## gaseous AlCl3(thf), name: trichloro(tetrahydrofuran)aluminium
binary-encounter-Bethe (BEB) theory on Hartree-Fock orbitals with an ωB97M-V threshold results
remark: not checked against measurements
σ_max (total electron-impact ionization): 22.0 Å²
incident electron energy at maximum ionization cross section: 75 eV

## gaseous AlF(NH2), name: amidofluoroaluminium
binary-encounter-Bethe (BEB) theory on Hartree-Fock orbitals with an ωB97M-V threshold results
remark: not checked against measurements
σ_max (total electron-impact ionization): 6.18 Å²
incident electron energy at maximum ionization cross section: 78 eV

## gaseous Hf(OH)3, name: trihydroxohafnium
binary-encounter-Bethe (BEB) theory on Hartree-Fock orbitals with an ωB97M-V threshold results
remark: not checked against measurements; Hartree-Fock's electronic state may differ from DFT's
σ_max (total electron-impact ionization): 9.74 Å²
incident electron energy at maximum ionization cross section: 85 eV

## gaseous Ru(MeCp), name: (methylcyclopentadienyl)ruthenium
binary-encounter-Bethe (BEB) theory on Hartree-Fock orbitals with an ωB97M-V threshold results
remark: not checked against measurements; Hartree-Fock's electronic state may differ from DFT's
σ_max (total electron-impact ionization): 20.7 Å²
incident electron energy at maximum ionization cross section: 72 eV

## gaseous PbI4, name: lead tetraiodide
binary-encounter-Bethe (BEB) theory on Hartree-Fock orbitals with an ωB97M-V threshold results
remark: not checked against measurements; too low, as an outer core shell is left out
σ_max (total electron-impact ionization): 25.7 Å²
incident electron energy at maximum ionization cross section: 52 eV

## gaseous C6H6, name: benzene
binary-encounter-Bethe (BEB) theory on Hartree-Fock orbitals with an ωB97M-V threshold results
σ_max (total electron-impact ionization): 12.7 Å²

## gaseous Si(NMe2)4, name: tetrakis(dimethylamino)silane
binary-encounter-Bethe (BEB) theory on Hartree-Fock orbitals with an ωB97M-V threshold results
remark: not checked against measurements
σ_max (total electron-impact ionization): 33.5 Å²
incident electron energy at maximum ionization cross section: 76 eV

## gaseous Si2HCl5, name: pentachlorodisilane
binary-encounter-Bethe (BEB) theory on Hartree-Fock orbitals with an ωB97M-V threshold results
σ_max (total electron-impact ionization): 20.1 Å²

## gaseous LuS, name: lutetium monosulfide
binary-encounter-Bethe (BEB) theory on Hartree-Fock orbitals with an ωB97M-V threshold results
remark: not checked against measurements; Hartree-Fock's electronic state may differ from DFT's
σ_max (total electron-impact ionization): 10.2 Å²
incident electron energy at maximum ionization cross section: 52 eV

## gaseous In(acac)3, name: tris(acetylacetonato)indium
binary-encounter-Bethe (BEB) theory on Hartree-Fock orbitals with an ωB97M-V threshold results
remark: not checked against measurements
σ_max (total electron-impact ionization): 45.2 Å²
incident electron energy at maximum ionization cross section: 84 eV

## gaseous SnBr2I, name: dibromoiodotin
binary-encounter-Bethe (BEB) theory on Hartree-Fock orbitals with an ωB97M-V threshold results
remark: not checked against measurements
σ_max (total electron-impact ionization): 16.5 Å²
incident electron energy at maximum ionization cross section: 58 eV

## gaseous MoF2, name: molybdenum difluoride
binary-encounter-Bethe (BEB) theory on Hartree-Fock orbitals with an ωB97M-V threshold results
remark: not checked against measurements; Hartree-Fock's electronic state may differ from DFT's
σ_max (total electron-impact ionization): 6.38 Å²
incident electron energy at maximum ionization cross section: 100 eV

## gaseous BCl2(StBu), name: (tert-butanethiolato)dichloroborane
binary-encounter-Bethe (BEB) theory on Hartree-Fock orbitals with an ωB97M-V threshold results
remark: not checked against measurements
σ_max (total electron-impact ionization): 21.1 Å²
incident electron energy at maximum ionization cross section: 72 eV

## gaseous HfCl3(NiPr2), name: trichloro(diisopropylamido)hafnium
binary-encounter-Bethe (BEB) theory on Hartree-Fock orbitals with an ωB97M-V threshold results
remark: not checked against measurements; Hartree-Fock's electronic state may differ from DFT's
σ_max (total electron-impact ionization): 29.5 Å²
incident electron energy at maximum ionization cross section: 76 eV

## gaseous Ge(NH2)2, name: diamidogermanium
binary-encounter-Bethe (BEB) theory on Hartree-Fock orbitals with an ωB97M-V threshold results
remark: not checked against measurements; its ionization threshold is unsure
σ_max (total electron-impact ionization): 8.67 Å²
incident electron energy at maximum ionization cross section: 69 eV

## gaseous TaF5(NH3), name: amminepentafluorotantalum
binary-encounter-Bethe (BEB) theory on Hartree-Fock orbitals with an ωB97M-V threshold results
remark: not checked against measurements; Hartree-Fock's electronic state may differ from DFT's
σ_max (total electron-impact ionization): 10.3 Å²
incident electron energy at maximum ionization cross section: 118 eV

## gaseous InMe2(NHtBu), name: (tert-butylamido)dimethylindium
binary-encounter-Bethe (BEB) theory on Hartree-Fock orbitals with an ωB97M-V threshold results
remark: not checked against measurements
σ_max (total electron-impact ionization): 23.2 Å²
incident electron energy at maximum ionization cross section: 76 eV

## gaseous [ZnBr2]2, name: zinc dibromide dimer
binary-encounter-Bethe (BEB) theory on Hartree-Fock orbitals with an ωB97M-V threshold results
remark: not checked against measurements
σ_max (total electron-impact ionization): 19.4 Å²
incident electron energy at maximum ionization cross section: 68 eV

## gaseous C2HCl3, name: trichloroethylene
binary-encounter-Bethe (BEB) theory on Hartree-Fock orbitals with an ωB97M-V threshold results
σ_max (total electron-impact ionization): 12.7 Å²

## gaseous SiEt(OMe)3, name: ethyltrimethoxysilane
binary-encounter-Bethe (BEB) theory on Hartree-Fock orbitals with an ωB97M-V threshold results
remark: not checked against measurements
σ_max (total electron-impact ionization): 20.3 Å²
incident electron energy at maximum ionization cross section: 83 eV

## gaseous Rh(iPr-amd), name: (N,N'-diisopropylacetamidinato)rhodium
binary-encounter-Bethe (BEB) theory on Hartree-Fock orbitals with an ωB97M-V threshold results
remark: not checked against measurements; Hartree-Fock's electronic state may differ from DFT's; a ground state's spin is unsure; spin-contaminated
σ_max (total electron-impact ionization): 31.2 Å²
incident electron energy at maximum ionization cross section: 76 eV

## gaseous Co(CO)3, name: tricarbonylcobalt
binary-encounter-Bethe (BEB) theory on Hartree-Fock orbitals with an ωB97M-V threshold results
remark: not checked against measurements; Hartree-Fock's electronic state may differ from DFT's
σ_max (total electron-impact ionization): 10.3 Å²
incident electron energy at maximum ionization cross section: 104 eV

## gaseous Ti(NHMe)(OMe)3, name: trimethoxo(methylamido)titanium
binary-encounter-Bethe (BEB) theory on Hartree-Fock orbitals with an ωB97M-V threshold results
remark: not checked against measurements; Hartree-Fock's electronic state may differ from DFT's
σ_max (total electron-impact ionization): 21.1 Å²
incident electron energy at maximum ionization cross section: 84 eV

## gaseous Y(SiH3)Cl2, name: dichloro(silyl)yttrium
binary-encounter-Bethe (BEB) theory on Hartree-Fock orbitals with an ωB97M-V threshold results
remark: not checked against measurements; Hartree-Fock's electronic state may differ from DFT's
σ_max (total electron-impact ionization): 15.0 Å²
incident electron energy at maximum ionization cross section: 64 eV